Calculated properties

1. Sr2RhHfO6 (C2/m): r2SCAN states at the Fermi level 0.38 per eV per atom
2. orthorhombic Ta-W-Rh compound Ta₄W₃Rh (Pmmm): r2SCAN states at the Fermi level 0.55 per eV per atom
3. tetragonal zirconium titanium zinc nitride (ZrTi₂ZnN) (P4/mmm): r2SCAN states at the Fermi level 0.47 per eV per atom
4. La2PtP (R-3m): r²SCAN+rVV10 states at the Fermi level 0.73 per eV per atom